Simulation summary

[rev-vdW-DF2 on r2SCAN+rVV10 geometries] amorphous GeSe2, reaction Ge-Se + NH3 → Ge-NH2 + H-Se of one molecule with one Ge-Se bond, at one 2.4 Å bond picked for a low transition state, with the attacked Ge bonded to 4 Se, and the leaving Se to 2 Ge at an angle of 79° to the bond (remark: barely checked against measurements; a learned potential made the glass; probably about 0.2 eV too low, to judge by coupled cluster on molecules; a higher saddle may lie on the way): energy of the activated complex relative to the free gas and the bare glass = 0.30 eV, ΔE‡ relative to the molecule's lowest minimum beside the bond = 0.82 eV